Calculated properties

In2O3 (amorphous), reaction In-O + H2O → In-OH + H-O of one molecule with one In-O bond, lowest-lying among such bonds considered / PBE0-D3(BJ) on r2SCAN+rVV10 geometries (remark: the same calculation in r2SCAN+rVV10 missed its lab check on reaction energies; a learned potential made the glass; the search is unsure in glasses with a metal; the attacked bond doesn't fully break) / ΔEr with respect to the isolated gas molecule and the empty glass host (exothermic if < 0) -0.75 eV
wet-chemical oxidation of the Ge-Ge bond in a Ge(GeH3)F2-GeH3 cluster representing germanium by aqueous HO2⁻, microsolvated by 3 additional H2O, c(etchant) = 1 mol/L, oxidation in multiple steps / ωB97M-V/SMD//B3LYP-D4 (remark: this method missed its lab check; probably too high, as this functional overestimates saddles with a long O-O bond; ωB97M-V's barriers for Ge and SiGe are far above those from measured etch rates) / ΔG‡ at 25 °C (maximum rise in G from the reactants or any prior on- or off-path minimum) 87.3 kJ/mol / base-10 logarithm of the per-bond Eyring rate in s⁻¹ at 25 °C and an etchant concentration of 1 mol L⁻¹ -2.5 / decimal logarithm of the second-order Eyring rate coefficient per bond in dm³ mol⁻¹ s⁻¹ at 25 °C and infinite dilution 2.8
adsorbed AlI3 on hydroxylated alpha-Al2O3(0001), 15.3 bridging OH/nm², coverage 0.73 × 10¹⁴ cm⁻², molecular state / HSE06-D3//r2SCAN+rVV10 (remark: not checked against measurements; counts from the monomer, though the vapour can be largely dimers) / binding energy to the surface (negative if bound) -3.44 eV
Cu [Fm-3m], Si-B pair (Si on Cu's site and interstitial B), 108-site supercell / r2SCAN / Si–B distance in the lowest-energy configuration found 4.05 angstrom
an isolated pair of neutral P and Cr atoms, lowest electronic state found, head-on collision, by centre-of-mass energy / scalar-relativistic r2SCAN (remark: not checked against measurements) / minimum interatomic separation R_min in a collision at 1000 eV 0.4539 angstrom / minimum interatomic separation R_min in a collision at 3000 eV 0.2985 angstrom
β-Si3N4(0001) with 6.0 Si-H and 6.0 NH per nm², reaction N-H* + RuO4 → N-RuO3(OH)*, 1.50 nm² cell / r2SCAN+rVV10 / atoms-in-molecules (AIM) charge of the reacting N atom at the transition state -1.97 e / atoms-in-molecules (AIM) charge of the reacting H atom at the transition state 0.60 e / atoms-in-molecules (AIM) charge of the reacting Ru atom at the transition state 2.26 e / atoms-in-molecules (AIM) charge of the reacting O atom at the transition state -0.95 e
gas-phase EI fragmentation SiOF2 + e⁻ → [SiOF]⁺ + F + 2e⁻ / ωB97M-V//ωB97X-D3(BJ) (remark: not checked against measurements) / thermodynamic threshold (T = 0 K) 16.23 eV
gas-phase reaction In(OAc) → In + OAc / ωB97M(2)//PBE0-D3(BJ) (remark: not checked against measurements; spin-orbit coupling is treated only roughly) / bond strength as the dissociation enthalpy at T = 298 K 427.8 kJ/mol
the reaction Al(N(CH3)2)(CH3O)* → Al(N(CH3)2)* + CH3O* on Al-terminated Al3Ta(110) / RPBE//rev-vdW-DF2 (remark: this method puts whole depositions too far uphill) / ΔrE for separately adsorbed species 0.56 eV
interstitial hydrogen in amorphous InGaZnO4, q = +1, O–H group with O–Ga = 1.93, 1.95 Å and H···O = 2.25 Å to the next O / r2SCAN (remark: a learned potential made the glass; this method's wavenumbers just missed their lab check) / ν_O-H (harmonic) 3531 cm⁻¹ / O-H bond length 0.978 angstrom / Bader charge on H 0.62 e
amorphous In-Zn-O with In:Zn = 1:2, O atom (bonded to 1 In and 3 Zn; 2.71 Å from the defect) at interstitial H (charge -1; as H on metal; nearest metals Zn at 1.6 Å, In at 2.0 Å, Zn at 2.3 Å, Zn at 2.8 Å and In at 3.3 Å) / r2SCAN (remark: not checked against measurements; a learned potential made the glass; usually not the lowest form at this charge; without the cell's charged background, about 0.2 eV higher per unit of positive charge; with the core hole its sign may differ) / initial-state contribution to the O 1s binding energy shift from the average over O atoms in the defect-free film 0.21 eV / initial-state chemical shift of the O 1s XPS binding energy from the same atom's defect-free value -0.20 eV
monoclinic HfO2 [P2_1/c], oxygen divacancy, charge +1, spin 1/2, on the O site with 4 Hf at a mean 2.20 Å and the O site with 3 Hf at a mean 2.08 Å, about C1 symmetry, nucleus: Hf with 5 O at 2.03 to 2.23 Å, 3.43 Å from the atom with the most spin / r2SCAN on HSE06 geometries / net spin within the atom's Voronoi cell 0.192 electrons